the reaction CH3C(CH2)OH* → CH3C(CH)OH* + H* on Al-terminated NiAl(100); harmonic transition-state theory on r2SCAN+rVV10//rev-vdW-DF2 (remark: the same calculation in rev-vdW-DF2 missed its lab check on barriers; further bonds break past the saddle); log10(kf/s⁻¹) at 200 °C: -1.9; log10(kf/s⁻¹) at 300 °C: 0.7; log10(kf/s⁻¹) at 400 °C: 2.5; base-10 logarithm of the per-site reverse rate constant in s⁻¹ at 300 °C and unit coverages: 2.7; log10 of the reactive sticking probability at 300 °C: 0.0
Al(N(CH₃)₂)(EtCp)(ads) → Al(N(CH₃)₂)(ads) + EtCp(ads) on RuAl(110) (mixed Al/Ru termination); harmonic transition-state theory on r2SCAN+rVV10//rev-vdW-DF2 (remark: the same calculation in rev-vdW-DF2 missed its lab check on barriers; an adsorbate's ring lies on the surface, and has nearly left its metal; the barrier may be far too high, as the top wasn't joined to the reactant; no saddle, as the path falls straight to the products; the slab's lower magnetic state isn't used); log10(kf/s⁻¹) at 200 °C: 12.9; log10(kf/s⁻¹) at 300 °C: 13.1; log10(kf/s⁻¹) at 400 °C: 13.1
reaction Rh(hfac)(CO)2* → Rh(hfac)(CO)* + CO* on Rh(111) precovered with 5.7 CO per nm², 1.57 nm² cell, hfac: hexafluoroacetylacetonate; harmonic transition-state theory on RPBE//rev-vdW-DF2 (remark: may be too fast, as any rise to the separated fragments isn't counted; the reactant is unbound in this method, so this means little); log10(kf/s⁻¹) at 200 °C: 13.0; log10(kf/s⁻¹) at 300 °C: 13.1; log10(kf/s⁻¹) at 400 °C: 13.1
reaction Ru(cymene)(tmm)* → Ru(cyclo[C(CH(CH3)2)CHCHC(CH2)CHCH])(tmm)* + H* on Ru(0001) precovered with 7.5 NH per nm², 1.59 nm² cell, cymene: p-cymene, tmm: trimethylenemethane; harmonic transition-state theory on optB88-vdW//rev-vdW-DF2 (remark: the same calculation in rev-vdW-DF2 missed its lab check on clean surfaces' barriers; the layer has a lower arrangement that the search missed; may be too fast, as any rise to the separated fragments isn't counted); log10(kf/s⁻¹) at 200 °C: 2.8; log10(kf/s⁻¹) at 300 °C: 4.4; log10(kf/s⁻¹) at 400 °C: 5.6